{"formula": "Sn3PtS4Se2Te2", "sg": "P1", "xc": "HSE06+D3(BJ)", "hole mass (harmonic mean over directions) [m_e]": 0.354, "energy of mixing from Pt2S2SeTe and Sn2S2SeTe in the Cm structure [meV/atom]": -30.14}